Simulation summary

* AlZn3 in R-3m, -1.5% biaxial strain in the (0001) plane: PBEsol lowest optical phonon at the zone centre (negative if imaginary) 108.8 cm⁻¹
* AlMoTaTi in F-43m: PBEsol formation energy -0.22 eV per atom